First-principles data

Within DFT (r2SCAN), Zr₂Zn₂In (space group P4/mbm, No. 127) is found to have a ΔHf of -0.37 eV atom⁻¹.
Within hybrid DFT (HSE06), Ni(O₂)Cl (space group P-1, No. 2) is found to have a size of the largest magnetic moment inside any nickel atomic sphere of 1.55 Bohr magnetons, a size of the largest magnetic moment inside any oxygen atomic sphere of 0.27 Bohr magnetons and a size of the largest magnetic moment inside any chlorine atomic sphere of 0.12 Bohr magnetons.
La₂Ni₃CuGe₄ (space group P-4m2, No. 115) was studied in DFT (r2SCAN), where its unscreened Drude plasma energy equals 4.59 eV, its lowest principal unscreened plasma frequency equals 3.68 eV, its energy of the lowest-lying plasmon equals 15.19 eV, its solar absorptance of an opaque sample equals 44 %, its daylight transmittance of a 10 nm film equals 36 % and its spectral width of the hyperbolic regime equals 0.00 eV.
Ca₂AuSn (space group Amm2, No. 38) was studied in DFT (r2SCAN), where its EFG tensor eigenvalue Vzz for Sn equals 20.7 ×10²¹ V/m² and its asymmetry parameter of the electric field gradient at Sn equals 0.32.
Within r2SCAN+U, LiFeF₄ (space group C2/c, No. 15) is found to have a modulus of rigidity (G) of 25.5 GPa, a Young's modulus (Y) of 62.8 GPa, a Poisson's coefficient ν of 0.23, a volumetric mass density of 2.85 g/cm3, a bulk modulus B of 36.9 GPa and a universal anisotropy index A^U of 2.4.
YMg₃Ag₂ (space group C2/m, No. 12) was studied in DFT (r2SCAN), where its colour parameter L* equals 87, its a* equals 0.00, its colour coordinate b* equals 0.00 and its CIELAB chroma C* equals 0.00.
Rb₂NiBr₆ (space group Fm-3m, No. 225) was studied in r2SCAN+U+rVV10, where its EFG tensor eigenvalue Vzz for Rb equals 0.00 ×10²¹ V/m², its EFG tensor eigenvalue Vzz for Ni equals 0.00 ×10²¹ V/m², its EFG tensor eigenvalue Vzz for Br equals 42.1 ×10²¹ V/m², its asymmetry parameter of the electric field gradient at Br equals 0.00, its magnitude of the Br quadrupole coupling constant equals 314 MHz and its maximum bromine nuclear quadrupole resonance (NQR) frequency equals 157 MHz.
Within DFT (r2SCAN), Ac₃O₄I (space group P4/mmm, No. 123) is found to have a density of states effective mass for electrons of 0.44 m0, an effective density of states in the conduction band at 300 K of 7.3e+18 cm⁻³, an energy separation to the next conduction band of 1.27 eV, a mh* of 2.1 m0, a hole density-of-states effective mass of 8.4 m0 and an effective density of states in the valence band at 300 K of 6.1e+20 cm⁻³.
La2NiPt6B (space group R-3m) was studied in DFT (r2SCAN), where its ΔHf equals -0.86 eV atom⁻¹.
Within DFT (r2SCAN), Sc₄As₂PS (space group P2/m, No. 10) is found to have a C46 of 16.2 GPa.
C₇H₁₀I₂N₂OSe (space group P-1, No. 2) was studied in r2SCAN+rVV10, where its mean net atomic charge of C from Bader analysis equals 0.41 e, its mean net atomic charge of H from Bader analysis equals 0.13 e, its mean net atomic charge of O from Bader analysis equals -1.26 e, its mean net atomic charge of N from Bader analysis equals -1.34 e, its mean net atomic charge of Se from Bader analysis equals 0.10 e and its mean net atomic charge of I from Bader analysis equals -0.17 e.
Within DFT (r2SCAN), Bi₃HfNbO₉ (space group P2₁, No. 4) is found to have a 6s orbital population per Bi atom (occupied states) of 1.8, a centroid of the occupied Bi 6s PDOS (E_VBM = 0) of -7.88 eV, a 6p orbital population per Bi atom (occupied states) of 1.3, a centroid of the occupied Bi 6p PDOS (E_VBM = 0) of -3.39 eV, a 5d orbital population per Hf atom (occupied states) of 1.7 and a centroid of the occupied Hf 5d PDOS (E_VBM = 0) of -3.26 eV.
Within r2SCAN+rVV10, POF (space group Pna21) is found to have an EFG tensor eigenvalue Vzz for P of -16.2 ×10²¹ V/m², an asymmetry parameter of the electric field gradient at P of 0.11, an EFG tensor eigenvalue Vzz for O of 12.1 ×10²¹ V/m², an asymmetry parameter of the electric field gradient at O of 0.36, a magnitude of the O quadrupole coupling constant of 7.49 MHz and a maximum oxygen nuclear quadrupole resonance (NQR) frequency of 2.19 MHz.
Within r2SCAN+U, CoPO4 (space group P21) is found to have a VB1–VB2 splitting in the spin channel of the VBM of 0.00 eV.
Zr₂TiPd (space group P4/mmm, No. 123) was studied in DFT (r2SCAN), where its magnitude of the Ti quadrupole coupling constant equals 27.9 MHz, its maximum titanium nuclear quadrupole resonance (NQR) frequency equals 5.99 MHz, its EFG tensor eigenvalue Vzz for Pd equals -9.55 ×10²¹ V/m², its asymmetry parameter of the electric field gradient at Pd equals 0.00, its magnitude of the Pd quadrupole coupling constant equals 152 MHz and its maximum palladium nuclear quadrupole resonance (NQR) frequency equals 45.7 MHz.
Within r2SCAN+rVV10, Rb₃ScCr₂Se₆ (space group C2/m, No. 12) is found to have a centroid of the occupied Se 4p PDOS (E_VBM = 0) of -2.25 eV.